DFT results

r2SCAN predicts that a Zn atom (neighbours O at 1.86, 2.02, 2.11 and 2.18 Å; H at 1.68 Å; nearest metal Zn at 2.71 Å; 1.68 Å from the defect) at interstitial H (charge 0; as H on metal; nearest metals Zn at 1.7 Å, Zn at 1.7 Å, Zn at 2.6 Å, Zn at 2.7 Å and Zn at 3.0 Å) in a-InGaZnO4 (cooling rate 270 K/ps) (remark: a learned potential made the glass; this form is never the stable one in HSE06) has a net s spin on the atom (in its PAW sphere) of -0.001 electrons, a net p spin on the atom (in its PAW sphere) of -0.005 electrons and a net d spin on the atom (in its PAW sphere) of 0.079 electrons.